First-principles data

compound; space group; method; result
In₂SeBr₂Cl₂; Fmmm; r2SCAN+SOC; theoretical band gap 1.3 eV
MgAg₂SnS₄; P-42m; DFT-LDA; E_form -0.6 eV atom⁻¹